{"compound": "GaBP2", "space_group": "R3m", "system": "+3% uniaxial strain along [1-100]", "method": "PBEsol on HSE06 bands with spin–orbit coupling", "remark": "doubtful", "μ_p (⊥ stress, avg., 300 K) [cm² V⁻¹ s⁻¹]": 837.2}
{"compound": "3R-MoSe2", "system": "under uniaxial strain of +0.75% in the [11-20] direction", "method": "PBEsol on HSE06 bands with spin–orbit coupling", "remark": "doubtful", "μ_p (⊥ stress, avg., 300 K) [cm² V⁻¹ s⁻¹]": 168.6}